Li3Ti4NbO12 (R3) by r2SCAN → bulk modulus 154 GPa